DFT results

1. Ga3AlO6 in R3, Ge substituting for Al, 1 in 4: GGA-PBE substitution energy 5.39 eV
2. orthorhombic AlF<sub>3</sub> (aluminum trifluoride) in Cmcm, substitutional Pb impurity at the Al site (Pb<sub>Al</sub>) (site 1 of 2), substituted fraction x = 1/6: PBEsol+D3(BJ) (remark: doubtful: it includes the strain energy of another functional's geometry) substitution energy 7.51 eV